sapphire (Al$_{2}$O$_{3}$), substitutional N impurity at the O site paired with a substitutional N impurity at the O site (N$_{O}$–N$_{O}$), charge +2, spin 1, about C1 symmetry, nucleus: Al with 4 O at 1.74 to 2.08 Å and 2 N at 1.94 to 2.08 Å, 1.94 Å from the atom with the most spin
functional: HSE
quadrupole coupling eQVzz/h of ²⁷Al: 6.79 MHz
field-gradient asymmetry η: 0.71
net spin on the atom (in its Voronoi cell): 0.042 electrons
net s spin on the atom (in its PAW sphere): -0.001 electrons
net p spin on the atom (in its PAW sphere): 0.007 electrons
net d spin on the atom (in its PAW sphere): 0.017 electrons

2H-AlN, Al self-interstitial (Al$_{i}$), charge +2, spin 1/2, about C3v symmetry, nucleus: Al with 4 N at 1.83 to 2.21 Å and 1 Al at 2.41 Å, 2.41 Å from the atom with the most spin, mean of 3 alike
functional: r²SCAN on HSE06 geometries
remark: this charge is never the stable one
quadrupole coupling eQVzz/h of ²⁷Al: 17.6 MHz
net spin on the atom (in its Voronoi cell): 0.043 electrons